{"compound": "reaction Co(Me-amd)2(g) + SiHCl3(g) → CoSi(s) + 2 CH3NCNCH3(g) + C2H4(g) + 3 HCl(g)", "system": "Me-amd: N,N'-dimethylacetamidinate", "method": "optB88-vdW//rev-vdW-DF2", "remark": "this method missed its lab check, putting depositions too far uphill", "ΔG_rxn (300 °C, each gas at 1 bar) [eV]": 0.03}